{"compound": "6-monolayer-thick MoS2 film with AbA/BcB/CaC/AbA/BcB/CaC stacking order", "system": "stacking order: bottom → top, anions: uppercase", "method": "rev-vdW-DF2 with spin-orbit coupling", "remark": "not checked against measurements", "valence band maximum relative to the vacuum above (at Γ) [eV]": -5.618, "share of the valence band maximum on layer 1 from the bottom [%]": 0.00, "share of the valence band maximum on layer 2 from the bottom [%]": 1, "share of the valence band maximum on layer 3 from the bottom [%]": 7, "share of the valence band maximum on layer 4 from the bottom [%]": 28, "share of the valence band maximum on layer 5 from the bottom [%]": 46}
{"compound": "a 5-layer stack of BN in Ab Ca Ac Ca Ac stacking", "system": "sites lettered from the bottom, anions in capitals", "method": "optB86b-vdW", "remark": "not checked against measurements", "valence band maximum relative to the vacuum above [eV]": -6.000, "conduction band minimum relative to the vacuum above [eV]": -1.751}
{"compound": "a bilayer of α-In2Se3-type In2S3 (fourfold side down) on α-In2Se3-type In2S3 (fourfold side up) in AcBbA BcCaB stacking", "system": "sites lettered from the bottom, anions in capitals", "method": "optB86b-vdW", "remark": "not checked against measurements; a layer's own planes slip at some shifts, so it may keep its form only by symmetry", "valence band maximum relative to the vacuum above [eV]": -7.144, "conduction band minimum relative to the vacuum above [eV]": -6.209}
{"compound": "single GeS sheet adopting the SnS crystal structure", "system": "initially polar structure relaxed at +4% zigzag strain and fixed armchair cell length", "method": "LDA", "remark": "not checked against measurements", "valence band maximum relative to the vacuum above [eV]": -5.061, "conduction band minimum relative to the vacuum above [eV]": -3.666}